We ran DFT (LDA) on a (10-10)-oriented surface of tantalum arsenide (P6₃/mmc) (17.3 Å film) and found that its vacuum work function is 4.7 eV.
When a (110)-oriented surface of YHf₄Ru₅ (P4/mmm) (9.1 Å film) is calculated with HSE03, the vacuum work function is 4.2 eV.
When the (100) surface of Ag2ZnIn (I4/mmm) (4.1 Å film) is calculated with DFT-HSE06 (remark: doubtful), the vacuum work function is 3.9 eV.
We ran DFT-r2SCAN on the (100) surface of ZrRhCuSi2 (I-4m2) (3.7 Å film) and found that its vacuum work function is 4.2 eV.
When a (001) slab of BaCuSe₂ (about 9 Å thick (on the ordered crystal's own axes)) is calculated with DFT (LDA), the vacuum work function is 5.1 eV.
We ran DFT-r2SCAN on the (001) surface of ScSnTe (P4/nmm) (8.8 Å film) and found that its vacuum work function is 5.4 eV.
We ran DFT-HSE06 on a (100)-oriented surface of Ti₂Zn₅Si (Pbam) (13.7 Å film) and found that its vacuum work function is 3.4 eV.
We ran DFT-PBEsol on a (100)-oriented surface of TiBi₄ (P4/mcc) (13.9 Å film) and found that its vacuum work function is 4.4 eV.
When a (10-10)-oriented surface of rhombohedral trinickel diselenide (10.3 Å film) is calculated with DFT (LDA), the vacuum work function is 5.2 eV.
We ran DFT-PBEsol on Bi substituting for Te in a sheet of Te₂As₂Se (1 in 24) (remark: doubtful) and found that its vacuum work function is 4.9 eV.
We ran OFR2 on a (110)-oriented surface of WVO₄ (I4₁md) (9.4 Å film) and found that its vacuum work function is 5.1 eV.
When a (100) slab of TaRu₂Ge (about 8 Å thick (on the ordered crystal's own axes), with Fe for the outermost Ru) is calculated with DFT-r2SCAN (remark: doubtful), the vacuum work function is 4.3 eV.
When a (010)-oriented surface of tantalum diarsenide (C2/m) (10.1 Å film) is calculated with DFT-PBEsol, the vacuum work function is 4.6 eV.
When a (101)-oriented surface of HfTi₂Al₄ (I4/mmm) (8.3 Å film) is calculated with DFT-r2SCAN, the vacuum work function is 4.4 eV.
When the (101) surface of MoPt (P4/mmm) (9.0 Å film) is calculated with BEEF-vdW, the vacuum work function is 5.2 eV.
We ran DFT-PBEsol on a (001)-oriented surface of Ag₆Al (C2/m) (18.8 Å film) and found that its vacuum work function is 4.2 eV.
When Rb (Im-3m) is measured, the work function is 2.18 eV. When a (001)-oriented surface of rubidium (I4/mmm) (16.0 Å film) is calculated with WC, the vacuum work function is 0.8 eV.
When a (010)-oriented surface of CoPt₃Ni₂ (C2/m) (8.0 Å film) is calculated with DFT-PBEsol, the vacuum work function is 4.9 eV.
We ran r2SCAN+SOC on a (001)-oriented surface of LaIn₃Bi₂ (C2/c) (4.6 Å film) and found that its vacuum work function is 4.1 eV.
When a (110)-oriented surface of HfZrAg (I4mm) (4.5 Å film) is calculated with r2SCAN+SOC, the vacuum work function is 3.9 eV.
When a (100)-oriented surface of ordered Hf₀.₅Zr₀.₅Zn₂ (Immm) (4.3 Å film) is calculated with HISS, the vacuum work function is 4.2 eV.
When the (110) surface of Zr3TiRh4 (P4/mmm) (11.0 Å film) is calculated with DFT-PBEsol, the vacuum work function is 4.1 eV.
We ran DFT-PBEsol on the (001) surface of V4Rh4Co (I4/mmm) (5.5 Å film) and found that its vacuum work function is 4.5 eV.
When a (100)-oriented surface of Cu₇GaSi₂ (I4/mmm) (7.9 Å film) is calculated with DFT-r2SCAN, the vacuum work function is 4.7 eV.